First-principles data

NHN* → NH* + N* on Mo(321) by rev-vdW-DF2 → stretched N–N distance of the dissociating bond in the transition state 1.63 Å, modulus of the imaginary harmonic frequency of the transition structure on a rigid slab 480 cm⁻¹, transition-state net Bader charge of the adsorbate -1.48 e, ΔZPE‡ (forward) -0.04 eV